RPBE//rev-vdW-DF2 run on Langmuir–Hinshelwood step cyclo[C(CHC)CHCHCHCHCH](a) + O(a) → cyclo[C(CC)CHCHCHCHCH](a) + OH(a) over Mo(111) (remark: not checked against measurements) finished: Δ_rE for separately adsorbed species = 0.36 eV
rev-vdW-DF2 run on reaction Ti(N(CH3)2)2Cl2* + SiCl3* → Ti(N(CH3)2)2Cl* + SiCl4* on Si-terminated C54-TiSi2(111) (remark: this method puts whole depositions too far uphill) finished: Δ_rE for separately adsorbed species = 1.21 eV
RPBE//rev-vdW-DF2 run on CF₂O* dissociation to CFO* + F* at the (211) surface of rhodium (remark: not checked against measurements) finished: Δ_rE for separately adsorbed species = -1.20 eV
r2SCAN+rVV10 run on amorphous Al₂O₃ with 7.2 OH/nm², reaction O-H* + Mo(NtBu)2(NMe2)2 → O-Mo(NtBu)2(NMe2)* + HNMe2 (Mo(NtBu)2(NMe2)2 = bis(tert-butylimido)bis(dimethylamido)molybdenum), simulation cell cross-section 2.22 nm² (remark: not checked against measurements; one patch of a glass that a learned potential made; the path is probably at a poor site; the slab has a lower form) finished: reaction energy before product desorption, relative to the separated reactants = -1.37 eV, reaction energy including product desorption, relative to the separated reactants = -0.19 eV, reaction energy for desorption of the gaseous product = 1.18 eV